Calculated properties

Crystal	Space group	Case	Method	Remark	Result
1T-hafnium disulphide	-	-	PET-OMat-S+D3(BJ) (machine-learned potential)	-	volume 21.5 Å³/atom
La2TiGaO6	P4/mmm	-	MACE-MPA-0 (machine-learned potential)	-	bulk modulus 195 GPa
Ta2O5	Pmmn	-0.75% uniaxial strain along [010]	PBE	-	longest distance from Ta to its first shell of neighbours 2.207 Å; mean transverse strain 0.256 %
C1 Ge2 Te6	#21	-	PBE	-	volume 40.6 Å³/atom
WMoAl10	P312	-	LAK	doubtful: it includes the strain energy of another functional's geometry	formation energy -0.23 eV/atom
Pt5SnPb	P4/mmm	-	PBE	-	formation energy -0.19 eV/atom
NaNi3F7	Imma	-	PBE+U	-	lattice constant a 7.010 Å; lattice constant b 10.44 Å; lattice constant c 7.209 Å
As2 Ga1 Sb1	#156	-	PBE+D3(BJ)	-	formation energy 0.06 eV/atom
Bi2 Fe1 O6 Ru1	#12	-	PBE	-	net magnetic moment 0.52 μB/atom
S3 Te1 Zr2	#156	-3% biaxial strain in the (0001) plane	LDA	-	density of states within about 0.2 eV of the Fermi level 0.530 states/eV per atom
S8 V1 W3	#25	-	GFN1-xTB (tight binding)	-	volume 16.5 Å³/atom
Ge1 Si4 Sn1	#156	-	r²SCAN	-	lattice constant a 4.004 Å; lattice constant c 9.832 Å; density 3.693 g/cm³; mean distance to the nearest neighbour 2.391 Å
Ge3 Hf3 N8	#6	-	r²SCAN	doubtful	hole mass (harmonic mean over directions) 2.375 m_e
beryllium chloride (BeCl2)	#164	-0.8% uniaxial strain along [1-100]	PBE+D3(BJ)	-	energy relative to the unstrained cell 0.312 meV/atom; uniaxial stress, positive in tension -0.733 GPa
C15 CaPd2	-	on the lattice of EuPd2	PBEsol	-	mean distance to the nearest neighbour 2.866 Å; mean distance from the Ca site to its 16 nearest neighbours 3.213 Å
Cl4 Cs6 O1	#167	+1.6% uniaxial strain along [11-20]	PBEsol	-	energy relative to the unstrained cell 0.486 meV/atom; uniaxial stress, positive in tension 0.260 GPa
CdZnSSe	P3m1	-2.4% uniaxial strain along [0001]	LDA	-	lowest optical phonon at the zone centre (negative if imaginary) 42.07 cm⁻¹
C1 N3 Ti2 V2	#25	-	PBE	-	volume 9.3 Å³/atom
Ge1 O8 Si1 Sn2	#35	-2.4% biaxial strain in the (010) plane	rigid-ion Morse (force field)	-	energy relative to the unstrained cell 22.09 meV/atom; mean in-plane stress, positive in tension -14.92 GPa
As1 B2 Sb1	#160	-	BLYP	-	hole mass (harmonic mean over directions) 0.227 m_e
LuIn2Ga	P4/mmm	-0.8% uniaxial strain along [100]	PBEsol	-	density of states within about 0.2 eV of the Fermi level 0.402 states/eV per atom; mean Fermi velocity 7.385 10⁵ m/s; uniaxial stress, positive in tension -0.582 GPa
Re2 Zn1	#139	-	PET-OMAD-S (machine-learned potential)	-	formation energy 0.14 eV/atom
Sr3Al3Si2TaO14	P321	-	PBEsol	-	lowest optical phonon at the zone centre (negative if imaginary) 74.12 cm⁻¹
Bi1 Li1 S2	#123	+2.25% biaxial strain in the (001) plane, other dimensions held	PBE	-	energy relative to the unstrained cell 8.763 meV/atom; mean in-plane stress, positive in tension 2.793 GPa